Q: What does PBE give for the scandium yttrium aluminum nitride Sc4YAlN6 (C2/m)?
A: The mean distance from the Y site to its 6 nearest neighbours is 2.330 Å.

Task: estimate the PBE result for Sc2YAlN4 (Cm).
Answer: mean distance from the Y site to its 6 nearest neighbours 2.365 Å

Task: estimate the PBE result for the yttrium gallium oxide YGaO3 (C2/m).
Answer: mean distance from the Y site to its 6 nearest neighbours 2.285 Å

Q: What does PBEsol give for the yttrium scandium aluminum oxide YScAl2O6 (P2_1/c)?
A: The mean distance from the Y site to its 6 nearest neighbours is 2.307 Å.